Calculated properties

Calculations on FrNa2LiCu2P2 in C2/m with PET-MAD-S 1.6 (machine-learned potential) (remark: doubtful: it relaxed to a cell whose proportions differ from the given one's by over 8%) yield a volume of 24.9 Å³ per atom.
Calculations on La4SnAsTe2 in P2/m with r2SCAN+rVV10 yield a volume of 33.3 Å³ per atom.